DFT results

When orthorhombic Ti$_{8}$C$_{2}$SeS [C222, #21] is calculated with PET-MAD-S 1.6 (machine-learned potential), the bulk modulus is 119 GPa.

When tetragonal Si$_{2}$GeC [P-4m2, #115] is calculated with revPBE, the bulk modulus is 107 GPa.

We ran SevenNet-0+D3(BJ) (machine-learned potential) on monoclinic ordered In$_{0.75}$Ga$_{0.25}$Se [Pm, #6] and found that its bulk modulus is 32 GPa.

When trigonal Mo$_{4}$Al$_{2}$CN [P-3m1, #164] is calculated with MACE-MPA-0 (machine-learned potential), the bulk modulus is 189 GPa.